{"compound": "the aqueous cleavage of the Si-N bond of Si(NH2)3-NHBH2 (a cluster model of SiBN) by water", "system": "3 further explicit waters, in pure water, associative path", "method": "PBE0-D3(BJ)/SMD//B3LYP-D4", "remark": "this method missed its lab check; the change with temperature is unreliable; probably overstates the barrier, as another protonated group would leave first; ωB97M-V's Si-N barriers are far below those from measured etch rates", "lg(k/s⁻¹) per bond from Eyring theory in pure H2O at 80 °C": -1.8, "lg(k/s⁻¹) per bond from Eyring theory in pure H2O at 160 °C": 0.6}
{"compound": "aqueous-phase reaction of F⁻ with SiH₂(OH)-SiH₃ (Si cluster model) that breaks the Si-Si bond", "system": "microsolvated by 3 extra waters, 1 mol/L etchant, associative route", "method": "r2SCAN-D4/SMD//B3LYP-D4", "remark": "this method missed its lab check; the change with temperature is unreliable", "base-10 logarithm of the per-bond Eyring rate in s⁻¹ at 80 °C and an etchant concentration of 1 mol L⁻¹": 4.4}
{"compound": "the aqueous cleavage of the Si-F bond of Si(OH)3-F by water (helped by NH4⁺)", "system": "3 further explicit waters, etchant at 1 mol/L, associative path", "method": "DLPNO-CCSD(T)/CBS//B3LYP-D4 plus ωB97M-V/SMD solvation", "remark": "this method missed its lab check; the change with temperature is unreliable", "base-10 logarithm of the per-bond Eyring rate in s⁻¹ at 80 °C and an etchant concentration of 1 mol L⁻¹": -2.2}
{"compound": "HF₂⁻ attack on a Ge(OH)₃-SiH₃ cluster representing SiGe with Ge–Si bond rupture in aqueous medium", "system": "microsolvated by 3 extra waters, 1 mol/L etchant, associative route", "method": "PBE0-D3(BJ)/SMD//B3LYP-D4", "remark": "this method missed its lab check; the change with temperature is unreliable; ωB97M-V's barriers for Ge and SiGe are far above those from measured etch rates", "base-10 logarithm of the per-bond Eyring rate in s⁻¹ at 80 °C and an etchant concentration of 1 mol L⁻¹": -10.8}
{"compound": "Si–Si bond cleavage by water in the Si cluster model Si(SiH₃)₂(OH)-SiH₃ in the aqueous phase", "system": "no further explicit waters, etchant at 1 mol/L, direct path with no adduct", "method": "DLPNO-CCSD(T)/CBS//B3LYP-D4 plus ωB97M-V/SMD solvation", "remark": "this method missed its lab check; the change with temperature is unreliable", "lg(k/s⁻¹) per bond from Eyring theory in pure H2O at 80 °C": -11.7, "lg(k/s⁻¹) per bond from Eyring theory in pure H2O at 160 °C": -8.0}
{"compound": "Ge–N bond breaking by HF₂⁻(aq) in the Ge(OH)₃-NHGe(OH)₃ cluster model of an oxidized Ge nitride surface", "system": "microsolvated by 3 extra waters, 1 mol/L etchant, associative route", "method": "ωB97M-V/C-PCM//B3LYP-D4", "remark": "this method missed its lab check; the change with temperature is unreliable", "base-10 logarithm of the per-bond Eyring rate in s⁻¹ at 80 °C and an etchant concentration of 1 mol L⁻¹": 5.9}
{"compound": "the aqueous cleavage of the Si-Si bond of SiH2(OH)-SiH2BH3⁻ (a cluster model of boron-doped silicon) by OH⁻", "system": "3 further explicit waters, etchant at 1 mol/L, associative path", "method": "r2SCAN-D4/SMD//B3LYP-D4", "remark": "this method missed its lab check; the change with temperature is unreliable; continuum solvation is poor at so high a charge; B3LYP-D4 and ωB97M-V disagree, so the saddle may be misplaced", "base-10 logarithm of the per-bond Eyring rate in s⁻¹ at 80 °C and an etchant concentration of 1 mol L⁻¹": -2.3}
{"compound": "the aqueous cleavage of the B-N bond of B(OH)2-NHBH2 (a cluster model of boron nitride) by HF with H3O⁺", "system": "3 further explicit waters, etchant at 1 mol/L, its parts already together, associative path", "method": "DLPNO-CCSD(T)/CBS//B3LYP-D4 plus ωB97M-V/SMD solvation", "remark": "this method missed its lab check; the change with temperature is unreliable", "log10(k_Eyring/s⁻¹) per bond at 80 °C with 1 mol/L pre-associated etchant": 1.7}
{"compound": "splitting of Si(CH₃)₂F–OSiH₃ (a cluster mimicking low-k organosilica) at the Si–O bond by H₃PO₄ under aqueous conditions", "system": "microsolvated by 3 extra waters, 1 mol/L etchant, associative route", "method": "ωB97M-V/C-PCM//B3LYP-D4", "remark": "this method missed its lab check; the change with temperature is unreliable", "base-10 logarithm of the per-bond Eyring rate in s⁻¹ at 80 °C and an etchant concentration of 1 mol L⁻¹": -3.1, "base-10 logarithm of the per-bond Eyring rate in s⁻¹ at 160 °C and an etchant concentration of 1 mol L⁻¹": -2.2}
{"compound": "the aqueous cleavage of the Si-O bond of Si(OH)2-O in the ring Si(OH)2O(Si(OH)2O)2 (a cluster model of strained SiO2) by water", "system": "3 further explicit waters, in pure water, associative path", "method": "LC-ωPBE-D3(BJ)/SMD//B3LYP-D4", "remark": "this method missed its lab check; the change with temperature is unreliable", "lg(k/s⁻¹) per bond from Eyring theory in pure H2O at 80 °C": -0.8, "lg(k/s⁻¹) per bond from Eyring theory in pure H2O at 160 °C": -0.1}
{"compound": "neutral Ge–Si bond hydrolysis in Ge(OH)₂F–SiH₃ (SiGe cluster model) in water", "system": "microsolvated by 3 additional waters, in pure water, associative channel", "method": "r2SCAN-D4/SMD//B3LYP-D4", "remark": "this method missed its lab check; the change with temperature is unreliable; ωB97M-V's barriers for Ge and SiGe are far above those from measured etch rates", "lg(k/s⁻¹) per bond from Eyring theory in pure H2O at 80 °C": -13.9, "lg(k/s⁻¹) per bond from Eyring theory in pure H2O at 160 °C": -10.6}
{"compound": "the aqueous oxidation of the In-As bond of In(OH)2(H2O)-AsH2 (a cluster model of InAs) by H2O2", "system": "3 further explicit waters, etchant at 1 mol/L, multistep oxidation", "method": "r2SCAN-D4/SMD//B3LYP-D4", "remark": "this method missed its lab check; the change with temperature is unreliable; B3LYP-D4 and ωB97M-V disagree, so the saddle may be misplaced; the metal has fewer neighbors than in many solids, so may react far more easily than its film; the metal may hold too few waters; ωB97M-V's barriers on metals are below measured ones", "base-10 logarithm of the per-bond Eyring rate in s⁻¹ at 80 °C and an etchant concentration of 1 mol L⁻¹": 2.0}
{"compound": "aqueous cleavage of the Hf-O bond of Hf(OH)3-OZr(OH)3 (a cluster model of doped or mixed HfO2) by HCl", "system": "microsolvated by 3 additional H2O, c(preassociated etchant) = 1 mol/L, entering ligand first adds to the metal center", "method": "ωB97M-V/C-PCM//B3LYP-D4", "remark": "this method missed its lab check; the change with temperature is unreliable; the metal has fewer neighbors than in many solids, so may react far more easily than its film; the metal may hold too few waters; ωB97M-V's barriers on metals are below measured ones; forms with a further bridge, which can be much lower, were left out", "log10(k_Eyring/s⁻¹) per bond at 80 °C with 1 mol/L pre-associated etchant": -3.1}
{"compound": "the aqueous cleavage of the Si-O bond of Si(CH3)3-OSiH3 (a cluster model of a low-k organosilicate) by water (helped by NH3)", "system": "3 further explicit waters, etchant at 1 mol/L, direct path with no adduct", "method": "LC-ωPBE-D3(BJ)/SMD//B3LYP-D4", "remark": "this method missed its lab check; the change with temperature is unreliable", "base-10 logarithm of the per-bond Eyring rate in s⁻¹ at 80 °C and an etchant concentration of 1 mol L⁻¹": -2.6}
{"compound": "aqueous Si–H oxidation of Si(OH)₂F-H with H₂O₂ as the oxidant", "system": "1 M etchant, +3 explicit H2O, multi-step oxidation", "method": "r2SCAN-D4/SMD//B3LYP-D4", "remark": "this method missed its lab check; the change with temperature is unreliable", "base-10 logarithm of the per-bond Eyring rate in s⁻¹ at 80 °C and an etchant concentration of 1 mol L⁻¹": 2.4}
{"compound": "the aqueous cleavage of the Si-F bond of Si(OH)2F-F by OH⁻", "system": "3 further explicit waters, etchant at 1 mol/L, associative path", "method": "LC-ωPBE-D3(BJ)/SMD//B3LYP-D4", "remark": "this method missed its lab check; the change with temperature is unreliable", "base-10 logarithm of the per-bond Eyring rate in s⁻¹ at 80 °C and an etchant concentration of 1 mol L⁻¹": 4.4}